a fit to the RPA's screening (on r2SCAN's bands) run on Li4TeI2 (#166) finished: inverse range of the screening = 1.10 Å⁻¹
a fit to the RPA's screening (on r2SCAN's bands) run on Li2SnS3 (C2/c) finished: inverse range of the screening = 1.28 Å⁻¹
a fit to the RPA's screening (on r2SCAN's bands) run on cubic perovskite MgKCl3 finished: inverse range of the screening = 1.31 Å⁻¹
a fit to the RPA's screening (on r2SCAN's bands) run on RbAs4O6I (#191) finished: inverse range of the screening = 1.26 Å⁻¹